Computed values

With optB88-vdW//r2SCAN+rVV10, we obtain for MoO2Cl2 adsorbed on a full inhibitor layer of p-toluidine (bound by toluidine → C7H8N* + ½ H2; 5.6 per nm²), less one molecule per cell, on bare TiN(100) surface (A = 1.78 nm² per cell) (remark: not checked against measurements; it binds more strongly between the inhibitors) a molecular adsorption energy (negative if bound) of -0.65 eV.
With ωB97M-V//r2SCAN+rVV10, we obtain for (tert-butylimido)tris(dimethylamido)tantalum adsorbed on a full inhibitor layer of (dimethylamino)trimethylsilane (bound by SiMe3(NMe2) + H* → SiC3H9* + C2H7N; 2.8 per nm²) on amorphous SiO₂ with 4.1×10¹⁴ OH/cm² (A = 1.45 nm² per cell) (remark: not checked against measurements; one patch of a glass that a learned potential made; the slab has a lower form) a molecular adsorption energy (negative if bound) of -0.79 eV.
Calculations on tris(methylcyclopentadienyl)yttrium adsorbed on a full inhibitor layer of (dimethylamino)trimethylsilane (bound by SiMe3(NMe2) + H* → SiC3H9* + C2H7N; 2.5 per nm²) on amorphous HfO2 with 6.7 OH per nm² (1.19 nm² cell) with HSE06-D3(BJ)//r2SCAN+rVV10 (remark: not checked against measurements; one patch of a glass that a learned potential made) yield a molecular adsorption energy (negative if bound) of -1.01 eV.
Calculations on tricarbonyl(trimethylenemethane)ruthenium adsorbed on a full inhibitor layer of butanethiol (bound by BuSH → C4H9S* + ½ H2; 5.9 per nm²), less one molecule per cell, on bare Cu(100) surface (A = 1.01 nm² per cell) with optB88-vdW//r2SCAN+rVV10 (remark: not checked against measurements; the reference layer relaxed to a lower form) yield a molecular adsorption energy (negative if bound) of -0.54 eV.
With r2SCAN+rVV10, we obtain for MoO2Cl2 adsorbed on a full inhibitor layer of aniline (bound by aniline → C6H6N* + ½ H2; 3.3 per nm²), less one molecule per cell, on bare Ru(101̄0) surface (A = 0.92 nm² per cell) (remark: not checked against measurements; r2SCAN+rVV10's magnetism here may be an artefact) a molecular adsorption energy (negative if bound) of -2.57 eV.
With r2SCAN+rVV10, we obtain for tetrakis(dimethylamido)hafnium adsorbed on a full inhibitor layer of FC6H4NH2 (bound by FC6H4NH2 → C6H5NF* + ½ H2; 2.7 per nm²) on bare W(110) surface (A = 1.48 nm² per cell) (remark: not checked against measurements) a molecular adsorption energy (negative if bound) of -1.02 eV.
Calculations on dicarbonyl(cyclopentadienyl)cobalt adsorbed on bare Mo(110) (1.12 nm² cell) with optB88-vdW//r2SCAN+rVV10 (remark: not checked against measurements; a structure isn't fully relaxed; the adsorbed molecule has a nearly broken bond) yield a molecular adsorption energy (negative if bound) of -4.07 eV.
Calculations on bis(acetylacetonato)dioxomolybdenum adsorbed on a full inhibitor layer of bis(dimethylamino)dimethylsilane (bound by SiMe2(NMe2)2 + H* → SiC4H12N* + C2H7N; 1.8 per nm²) on amorphous Al₂O₃ with 7.2×10¹⁴ OH/cm² (A = 1.11 nm² per cell) with ωB97M-V//r2SCAN+rVV10 (remark: not checked against measurements; crowded by its periodic images; one patch of a glass that a learned potential made; the slab has a lower form) yield a molecular adsorption energy (negative if bound) of -0.86 eV.
Calculations on (cyclopentadienyl)tris(dimethylamido)hafnium adsorbed on a full inhibitor layer of octylphosphonic acid (bound by OctPO3H2 + NH2* → PC8H18O3* + NH3; 4.3 per nm²) on amorphous Si₃N₄ film surface with NH₂ and NH site densities of 4.3 and 4.3 nm⁻², respectively (A = 1.16 nm² per cell) with ωB97M-V//r2SCAN+rVV10 (remark: not checked against measurements; one patch of a glass that a learned potential made; the slab has a lower form) yield a molecular adsorption energy (negative if bound) of -0.71 eV.
With HSE06-D3(BJ)//r2SCAN+rVV10, we obtain for bis(ethylcyclopentadienyl)ruthenium adsorbed on a full inhibitor layer of butylphosphonic acid (bound by BuPO3H2 → PC4H10O3* + H*; 2.8 per nm²) on Co native oxide surface model: wurtzite CoO(0001), 5.7 OH/nm², all bridging (A = 1.40 nm² per cell) (remark: not checked against measurements) a molecular adsorption energy (negative if bound) of -0.97 eV.